{"compound": "MnNi5", "space_group": "Cmmm, No. 65", "system": "+2.25% [100]/[010] shear strain", "method": "optB86b-vdW", "magnetic moment [μB/atom]": 1.0}